Computed values

SCAN0 run on Al1 Ga1 S4 Sr1 (P4/nbm, tetragonal) finished: calculated energy band gap = 4.74 eV
v2-sregTM run on Cs2 H6 Mn1 Na1 (P-3m1, trigonal), biaxially strained by +3% in the (0001) plane, cell otherwise fixed finished: calculated energy band gap = 0.47 eV
HSE06+D3(BJ) run on C16H8N2 (P-1) (remark: doubtful: the cell isn't fully relaxed) finished: calculated energy band gap = 2.15 eV
HSE06 hybrid DFT run on Al1 Fe6 Ga1 (P4/mmm, tetragonal) (remark: doubtful: it relaxed to a cell whose proportions differ from the given one's by over 8%) finished: calculated energy band gap = 0.00 eV
GGA-PBEsol run on Cs1 Cu2 Rb3 Sn2 (Pm, monoclinic) finished: calculated energy band gap = 0.00 eV
CAM-B3LYP run on Al1 In1 Mg1 Se4 (I-4, tetragonal) finished: calculated energy band gap = 5.45 eV
PBEsol+D3(BJ) run on Al1 Au3 O6 (C2/m, monoclinic) finished: calculated energy band gap = 0.63 eV
DFT-LDA run on CuAu-ordered CuInS2 (P-4m2), -0.8% biaxial strain in the (001) plane (remark: doubtful: the gap is so narrow that the bands may be crossed or inverted) finished: calculated energy band gap = 0.02 eV [expt.: unstrained CuInS2 (chalcopyrite, I-42d): band gap = 1.55 eV]
PBEsol+DMFT run on Al3 Pt1 Ru2 (P4/mmm, tetragonal), 20 GPa finished: calculated energy band gap = 0.00 eV
PBE0@PBE run on Al1 Ga2 P3 (Cm, monoclinic), Cm configuration, 39% heteroatomic pairs finished: calculated energy band gap = 2.94 eV
GGA-PBEsol run on Au1 Cs2 H1 I6 (I4/mmm, tetragonal) finished: calculated energy band gap = 0.82 eV
PBEsol+SOC run on C2 Co1 Pr1 (Cc, monoclinic) finished: calculated energy band gap = 0.00 eV
DFT-LDA run on Cu1 In1 O6 Sn2 (R3, rhombohedral), -1.5% axial strain in the [0001] direction finished: calculated energy band gap = 0.00 eV
RS-DDH run on C6H10Cl4N4Pd (P-1) finished: calculated energy band gap = 4.98 eV
HSE06+D3 run on C16H8F6O6S2 (P-1, triclinic), 3 GPa finished: calculated energy band gap = 2.48 eV
HSE12s run on Cu2 Ti1 Zn1 (P4/mmm, tetragonal) finished: calculated energy band gap = 0.00 eV
HSE06+D3(BJ) run on Ga1 In7 S4 Se4 (P3m1, trigonal), biaxially strained by +3% in the (0001) plane, cell otherwise fixed finished: calculated energy band gap = 0.99 eV
r2SCAN meta-GGA run on FeNiCu2 (I-4m2) finished: calculated energy band gap = 0.00 eV
WC run on Ge1 Pd1 S1 (Pca2_1, orthorhombic), +1.5% equibiaxial strain in (010) (remark: doubtful: the gap is so narrow that the bands may be crossed or inverted) finished: calculated energy band gap = 0.04 eV
PBE0@PBE run on beta-cristobalite SiO2 (Fd-3m, cubic), +4.5% axial strain along [111] at fixed cross-section finished: calculated energy band gap = 7.66 eV [expt.: unstrained SiO2 (phase not stated): band gap = 9.0 eV (indirect)]
HSE06 hybrid DFT run on NaMg3CdP3 (Pmm2) finished: calculated energy band gap = 1.23 eV
DFT-LDA run on K1 N2 Nb1 (Fd-3m, cubic), lattice parameters set to KVN2 values finished: calculated energy band gap = 1.89 eV
r2SCAN meta-GGA run on Cd1 Cu2 Y2 (P4/mbm, tetragonal), lattice parameters set to MgY2Cu2 values finished: calculated energy band gap = 0.00 eV
HSE06 hybrid DFT run on RbLiMoO4 (P31c) finished: calculated energy band gap = 6.21 eV